DFT results

Compound & System & Theory & net unpaired spin inside the atomic Voronoi polyhedron [electrons] \\
\hline
monoclinic hafnium oxide & Cu_i-S_O associate, charge +2, spin 1/2, on the O site with 3 Hf at a mean 2.08 Å, about C1 symmetry, nucleus: Cu with 3 O at 1.91 to 1.95 Å, 1 S at 2.25 Å and 2 Hf at 2.60 to 2.61 Å, part of the defect and with the most spin & DD-PBE0 on HSE06 geometries & 0.549 \\